DFT results

Compound & Symmetry & Method & Result \\
\hline
Ag$_{3}$CsGd$_{2}$Se$_{5}$ & Cmcm, no. 63 & r2SCAN+rVV10 & rms displacement u$_{rms}$ of Gd along [100] at T = 298 K 0.094 Å; u$_{rms}$(Gd) along b at 298 K 0.105 Å; rms thermal displacement of Gd atoms parallel to c at 298 K 0.092 Å; rms displacement u$_{rms}$ of Se along [100] at T = 298 K 0.103 Å; u$_{rms}$(Se) along b at 298 K 0.102 Å; rms thermal displacement of Se atoms parallel to c at 298 K 0.100 Å \\
chalcopyrite magnesium silicon arsenide & - & r2SCAN & rms thermal displacement of Mg atoms parallel to c at 298 K 0.126 Å; root mean square atomic displacement (Mg, ⊥ c, 298 K) 0.108 Å; rms thermal displacement of Si atoms parallel to c at 298 K 0.088 Å; root mean square atomic displacement (Si, ⊥ c, 298 K) 0.090 Å; rms thermal displacement of As atoms parallel to c at 298 K 0.100 Å; root mean square atomic displacement (As, ⊥ c, 298 K) 0.091 Å \\